Computed values

DFT-r2SCAN run on am-InGaZnO4, In atom (bonded to 6 O; 2.94 Å from the defect) at an O vacancy holding two H (charge 0; as two H on metals; the missing O was bonded to 3 In and 1 Zn; nearest metals Zn at 1.9 Å, In at 2.2 Å, In at 2.2 Å, In at 2.3 Å and Zn at 3.0 Å) (remark: such values missed their lab check, which had only other elements; a learned potential made the glass) finished: ¹¹⁵In C_Q = -286 MHz, asymmetry parameter η of the electric field gradient tensor = 0.74